Simulation summary

According to DFT-PBEsol, the (11-20) surface of MnFe2Ni (P-6m2) (3.7 Å film) has a surface energy per unit area of 3.0 J/m2.
At the PET-MAD-S 1.6 (machine-learned potential) level, a (110)-oriented surface of CaLa2Zn (P4mm) (10.3 Å thick film) shows a surface energy per unit area of 0.7 J/m2.
According to MACE-MPA-0 (machine-learned potential), a (001)-oriented surface of Ni6AuZn5 (P2/m) (6.2 Å thick film) (remark: doubtful: the cell's symmetry or starting geometry may have kept it from a lower structure) has a surface energy per unit area of 1.4 J/m2.
According to MS0, a (110)-oriented surface of Ta4Mo5 (I4/mmm) (20.3 Å thick film) (remark: doubtful: it includes the strain energy of another functional's geometry) has a surface energy per unit area of 2.8 J/m2.
At the EAM (force field) level, a (001)-oriented surface of Co5Pt2 (C2/m) (17.1 Å thick film) shows a surface energy per unit area of 2.7 J/m2.
According to HISS+SOC, a (100)-oriented surface of PdCu3 (I4/mmm) (7.4 Å thick film) (remark: doubtful: it includes the strain energy of another functional's geometry) has a surface energy per unit area of 1.4 J/m2.
At the DFT (LDA) level, a (101)-oriented surface of Au2Sn (I4/mmm) (13.6 Å thick film) (remark: doubtful: it includes the strain energy of another functional's geometry) shows a surface energy per unit area of 0.8 J/m2.
At the PET-OMat-S (machine-learned potential) level, a (11-20)-oriented surface of KLiPdCl6 (P312) (9.4 Å thick film) shows a surface energy per unit area of 0.3 J/m2.
According to DFT-r2SCAN, a (101)-oriented surface of NbCo3Al2 (P4/mmm) (10.6 Å thick film) has a surface energy per unit area of 2.9 J/m2.
At the DFT-HSE06 level, a (110)-oriented surface of Au2AgZn (P4/mmm) (8.5 Å thick film) (remark: doubtful: it includes the strain energy of another functional's geometry) shows a surface energy per unit area of 0.9 J/m2.
At the DFT-HSE06 level, the (010) surface of VAu (P21/m) (4.1 Å film) (remark: doubtful: it includes the strain energy of another functional's geometry) shows a surface energy per unit area of 1.5 J/m2.
At the DFT-HSE06 level, the (110) surface of Ag3Cu2 (P4mm) (8.1 Å film) (remark: doubtful: it includes the strain energy of another functional's geometry) shows a surface energy per unit area of 1.0 J/m2.
At the PET-OMAD-S (machine-learned potential) level, a (110)-oriented surface of Al2SiTe (I-42d) (10.5 Å thick film) shows a surface energy per unit area of 0.7 J/m2.
According to MS-PBEl, a (010)-oriented surface of Sc3As2S (Immm) (10.7 Å thick film) (remark: doubtful: it includes the strain energy of another functional's geometry) has a surface energy per unit area of 0.6 J/m2.
According to HSE12, the (10-10) surface of Mg3Sc3Pd2Au (P-62m) (12.4 Å film) (remark: doubtful: it includes the strain energy of another functional's geometry) has a surface energy per unit area of 1.2 J/m2.
According to DFT-PBEsol, a (110)-oriented surface of Sc2Ag3 (I4/mmm) (9.8 Å thick film) has a surface energy per unit area of 1.3 J/m2.